Rb4Hg2O (space group C2/m)
functional: r2SCAN meta-GGA
nearest-neighbour Rb–O distance: 2.70 angstrom
minimum Hg–Hg interatomic distance: 2.95 angstrom

RhPd5 (space group P4/mmm)
functional: r2SCAN meta-GGA
nearest-neighbour Rh–Pd distance: 2.73 angstrom
minimum Pd–Pd interatomic distance: 2.74 angstrom

La11Au4In9 (space group Cmmm)
functional: r2SCAN meta-GGA
minimum In–In interatomic distance: 3.10 angstrom
nearest-neighbour La–Au distance: 3.10 angstrom
nearest-neighbour Au–In distance: 3.15 angstrom
nearest-neighbour La–In distance: 3.40 angstrom

TlMnPaO6 (space group P312)
functional: r2SCAN meta-GGA
nearest-neighbour Mn–O distance: 1.92 angstrom
nearest-neighbour Pa–O distance: 2.20 angstrom
nearest-neighbour Tl–O distance: 2.23 angstrom

Y5CuPb3 (space group P63/mcm)
functional: r2SCAN meta-GGA
nearest-neighbour Y–Cu distance: 2.85 angstrom
nearest-neighbour Y–Pb distance: 3.14 angstrom

Sc3AgO (space group I4/mcm)
functional: r2SCAN meta-GGA
nearest-neighbour Sc–O distance: 2.22 angstrom
nearest-neighbour Sc–Ag distance: 2.83 angstrom

K2SrHfH8 (space group I-4)
functional: r2SCAN meta-GGA
nearest-neighbour Hf–H distance: 1.96 angstrom
nearest-neighbour Sr–H distance: 2.49 angstrom
nearest-neighbour K–H distance: 2.55 angstrom

LaTa(PO4)2(SO4) (space group Cc)
functional: r2SCAN meta-GGA
nearest-neighbour S–O distance: 1.45 angstrom
nearest-neighbour P–O distance: 1.49 angstrom
nearest-neighbour Ta–O distance: 1.91 angstrom
nearest-neighbour La–O distance: 2.30 angstrom

NiPd2O2(SeO4) (space group C2/c)
functional: r2SCAN+U
nearest-neighbour Se–O distance: 1.80 angstrom
nearest-neighbour Ni–O distance: 1.95 angstrom
nearest-neighbour Pd–O distance: 1.96 angstrom

MnZrF6·5H2O (space group C2)
functional: r2SCAN+U+rVV10
nearest-neighbour O–H distance: 0.97 angstrom
nearest-neighbour H–F distance: 1.58 angstrom
nearest-neighbour Zr–F distance: 2.02 angstrom
nearest-neighbour Mn–O distance: 2.11 angstrom

Sc3AgAl3Si2 (space group P-62m)
functional: r2SCAN meta-GGA
nearest-neighbour Al–Si distance: 2.55 angstrom
nearest-neighbour Ag–Al distance: 2.63 angstrom
nearest-neighbour Sc–Ag distance: 2.81 angstrom

LaTi2Ga4 (space group I4/mmm)
functional: r2SCAN meta-GGA
minimum Ga–Ga interatomic distance: 2.61 angstrom
minimum Ti–Ti interatomic distance: 2.81 angstrom
nearest-neighbour La–Ga distance: 2.99 angstrom

ZrNiRhAl (space group F-43m)
functional: r2SCAN meta-GGA
nearest-neighbour Ni–Al distance: 2.69 angstrom
nearest-neighbour Zr–Ni distance: 2.69 angstrom
nearest-neighbour Zr–Rh distance: 2.69 angstrom

C18H13BrN2O2 (space group Pc)
functional: r2SCAN+rVV10
nearest-neighbour H–O distance: 1.00 angstrom
nearest-neighbour H–N distance: 1.03 angstrom
nearest-neighbour C–H distance: 1.08 angstrom
nearest-neighbour C–O distance: 1.23 angstrom
nearest-neighbour C–N distance: 1.29 angstrom
minimum C–C interatomic distance: 1.37 angstrom

MgPt2Sn2 (space group Pmmn)
functional: r2SCAN meta-GGA
nearest-neighbour Mg–Pt distance: 2.73 angstrom
nearest-neighbour Pt–Sn distance: 2.74 angstrom

Cs4(HSeO4)2(H3AsO4)(SeO4) (space group P21)
functional: r2SCAN meta-GGA
nearest-neighbour H–O distance: 1.01 angstrom
nearest-neighbour Se–O distance: 1.62 angstrom
nearest-neighbour As–O distance: 1.64 angstrom
nearest-neighbour Cs–O distance: 2.98 angstrom

MnInTaO6 (space group P42nm)
functional: r2SCAN+U
nearest-neighbour Mn–O distance: 1.91 angstrom
nearest-neighbour Ta–O distance: 1.97 angstrom
nearest-neighbour In–O distance: 2.12 angstrom

AgMn3Sn2S8 (space group R3m)
functional: r2SCAN meta-GGA
nearest-neighbour Mn–S distance: 2.41 angstrom
nearest-neighbour Ag–S distance: 2.42 angstrom
nearest-neighbour Sn–S distance: 2.49 angstrom

Sr2Ti2O5 (space group C2/m)
functional: r2SCAN+U
nearest-neighbour Ti–O distance: 1.91 angstrom
nearest-neighbour Sr–O distance: 2.56 angstrom

B2 TiRh (space group Pm-3m)
functional: r2SCAN meta-GGA
nearest-neighbour Ti–Rh distance: 2.68 angstrom

AcNi2Ir3 (space group P6/mmm)
functional: r2SCAN meta-GGA
nearest-neighbour Ni–Ir distance: 2.54 angstrom
nearest-neighbour Ac–Ni distance: 3.09 angstrom

TmAcNpO6 (space group P-31c)
functional: r2SCAN meta-GGA
nearest-neighbour Np–O distance: 2.07 angstrom
nearest-neighbour Tm–O distance: 2.22 angstrom
nearest-neighbour Ac–O distance: 2.55 angstrom

Sc3Ru4Sb (space group R-3m)
functional: r2SCAN meta-GGA
nearest-neighbour Ru–Sb distance: 2.70 angstrom
nearest-neighbour Sc–Ru distance: 2.70 angstrom

Sr2CaMg3 (space group P4/mmm)
functional: r2SCAN meta-GGA
nearest-neighbour Ca–Mg distance: 3.45 angstrom
nearest-neighbour Sr–Mg distance: 3.62 angstrom

Zr3Rh2PtZn3 (space group P-62m)
functional: r2SCAN meta-GGA
nearest-neighbour Pt–Zn distance: 2.57 angstrom
nearest-neighbour Rh–Zn distance: 2.64 angstrom
nearest-neighbour Zr–Rh distance: 2.78 angstrom

Zr5Ru (space group P4/mmm)
functional: r2SCAN meta-GGA
nearest-neighbour Zr–Ru distance: 2.82 angstrom
minimum Zr–Zr interatomic distance: 3.15 angstrom

C18H10S2 (space group P21/c)
functional: r2SCAN+rVV10
nearest-neighbour C–H distance: 1.08 angstrom
minimum C–C interatomic distance: 1.39 angstrom
nearest-neighbour C–S distance: 1.74 angstrom

C16H16O5 (space group C2)
functional: r2SCAN+rVV10
nearest-neighbour H–O distance: 0.98 angstrom
nearest-neighbour C–H distance: 1.08 angstrom
nearest-neighbour C–O distance: 1.21 angstrom
minimum C–C interatomic distance: 1.33 angstrom

Sc4Bi2SbSe (space group P2/m)
functional: r2SCAN+rVV10
nearest-neighbour Sc–Se distance: 2.83 angstrom
nearest-neighbour Sc–Sb distance: 2.88 angstrom
nearest-neighbour Sc–Bi distance: 2.94 angstrom

MnNi5 (space group P-62m)
functional: r2SCAN meta-GGA
minimum Ni–Ni interatomic distance: 2.46 angstrom
nearest-neighbour Mn–Ni distance: 2.51 angstrom

Be2Am2SiO7 (space group P-421m)
functional: r2SCAN meta-GGA
nearest-neighbour Be–O distance: 1.56 angstrom
nearest-neighbour Si–O distance: 1.64 angstrom
nearest-neighbour Am–O distance: 2.33 angstrom

NpGe2F8 (space group C2/m)
functional: r2SCAN+rVV10
nearest-neighbour Ge–F distance: 1.84 angstrom
nearest-neighbour Np–F distance: 2.10 angstrom